DFT results

| crystal | space group | functional | density [g/cm^3] | ⟨d<sub>NN</sub>⟩ [Å] | a [Å] | b-axis length [Å] | cell length c [Å] | ∠(a, c) of the conventional cell [°] |
|---|---|---|---|---|---|---|---|---|
| Ag5 La1 Se4 | C2/m | r²SCAN | 6.718 | 2.687 | 8.638 | 14.39 | 4.402 | 116.1 |